Calculated properties

IrCo2Ni2Al5 [P4mm], (110) surface, 4.1 Å film | PBEsol | surface energy: 2.17 J/m²
MgHg2Zn2Te5 [Imm2], (100)-oriented surface, 4.4 Å film | SevenNet-0 (machine-learned potential) | surface energy: 0.12 J/m²
NbO [Pm-3m], (110)-oriented surface, 3.9 Å film | PBEsol | surface energy: 2.93 J/m²
PbSn2Te3 [Immm], (100)-oriented surface, 4.5 Å film | r2SCAN+rVV10+SOC (remark: doubtful: it includes the strain energy of another functional's geometry) | surface energy: 0.29 J/m²
Sc4GaN5 [Immm], (010)-oriented surface, 6.7 Å film | MACE-MPA-0+D3(BJ) (machine-learned potential) | surface energy: 1.71 J/m²
La8Al2Ge [C2/m], (001)-oriented surface, 6.7 Å film | PET-OMAD-S (machine-learned potential) | surface energy: 0.68 J/m²
MnFe2F8 [I-42m], (101)-oriented surface, 8.7 Å film | CHGNet 0.3.0 (machine-learned potential) (remark: not the ground state) | surface energy: 0.42 J/m²
Pt [Fm-3m], (311)-oriented surface, 4.7 Å film | r2SCAN+SOC (remark: doubtful: it includes the strain energy of another functional's geometry) | surface energy: 1.91 J/m² [experimental value: Pt (Fm-3m): mean surface energy 2.28 J/m² (at the melting point)]
Zr5RuFe4 [P4/mmm], (110) surface, 6.7 Å film | r²SCAN (remark: doubtful) | surface energy: 1.93 J/m²
NiAgCu2In2 [P3m1], (11-20) surface, 8.8 Å film | PBEsol | surface energy: 1.04 J/m²
LaAuSi [P-6m2], (11-20) surface, 4.3 Å film | r²SCAN | surface energy: 1.31 J/m²
Zr3Rh2NiGa3 [P-62m], (10-10)-oriented surface, 6.2 Å film | r²SCAN | surface energy: 2.11 J/m²
LaAuZn2Si [Imm2], (100) surface, 12.7 Å film | r²SCAN | surface energy: 1.25 J/m²
AuAl [P4/nmm], (100) surface, 10.6 Å film | LDA (remark: doubtful: it includes the strain energy of another functional's geometry) | surface energy: 1.27 J/m²
CsTlTeSe2 [C2/m], (010)-oriented surface, 10.7 Å film | PBEsol+D3(BJ) (remark: doubtful: it includes the strain energy of another functional's geometry) | surface energy: 0.41 J/m²
MoPt3Cu2 [P4/mmm], (101)-oriented surface, 5.3 Å film | PBEsol | surface energy: 2.19 J/m²
Pd5Au2Sb [I4/mmm], (100)-oriented surface, 6.1 Å film | HSE06 (remark: doubtful: it includes the strain energy of another functional's geometry) | surface energy: 1.21 J/m²
IrRhZn4Si2 [P-6m2], (11-20)-oriented surface, 6.0 Å film | r2SCAN+SOC (remark: doubtful: it includes the strain energy of another functional's geometry) | surface energy: 1.58 J/m²
Ta2PtPd4 [C2/m], (100)-oriented surface, 8.9 Å film | r2SCAN+SOC | surface energy: 2.24 J/m²
Pd2CuAl3 [P4/mmm], (101) surface, 8.6 Å film | PBEsol | surface energy: 1.88 J/m²
YLuS3 [Cmcm], (110) surface, 7.1 Å film | mBEEF (remark: doubtful: it includes the strain energy of another functional's geometry) | surface energy: 0.89 J/m²
WVO4 [Pbcn], (010) surface, 5.5 Å film | r²SCAN (remark: not the ground state) | surface energy: 1.16 J/m²
CsPbBr3 [Cmcm], (100) surface, 4.5 Å film | r²SCAN | surface energy: 0.14 J/m²
La2NiCuGe2 [P-6m2], (11-20)-oriented surface, 4.2 Å film | r²SCAN | surface energy: 1.27 J/m²